4H-SiC(0001), with one OH on each top Si atom, after replacing 3.1 OH per nm² by F (0.98 nm² cell) was studied in r2SCAN+rVV10 (remark: from a provisional projection; on the hexagonally stacked one of this polytype's two terraces; the starting surface has a lower form), where its mean F-Si ICOHP for added F bonded to 1 Si equals -8.72 eV and its ICOBI_avg (F–Si) for added F with 1 F–Si bonds equals 0.66. Within r2SCAN+rVV10, F-exchanged β-Si₃N₄(0001) (initially 6.0 OH and 6.0 NH per nm², 6.0 OH per nm² replaced by F) (1.50 nm² surface cell) (remark: from a provisional projection; the starting surface has a lower form) is found to have a mean F-Si ICOHP for added F bonded to 1 Si of -8.79 eV and an ICOBI_avg (F–Si) for added F with 1 F–Si bonds of 0.65. hydroxylated α-cristobalite SiO₂(101) (4.9 single silanols/nm²) after adsorption of 4.9 HF/nm² (1.63 nm² surface cell) was studied in r2SCAN+rVV10 (remark: from a provisional projection), where its mean F-Si ICOHP for added F bonded to 1 Si equals -9.08 eV and its ICOBI_avg (F–Si) for added F with 1 F–Si bonds equals 0.67. Within r2SCAN+rVV10, Si(111), with one H on each top Si atom, after adsorbing 0.9 HF per nm² (1.15 nm² cell) (remark: a rebuilt layer, which a real surface needn't reach; from a provisional projection) is found to have a mean F-Si ICOHP for added F bonded to 1 Si of -7.83 eV and an ICOBI_avg (F–Si) for added F with 1 F–Si bonds of 0.63.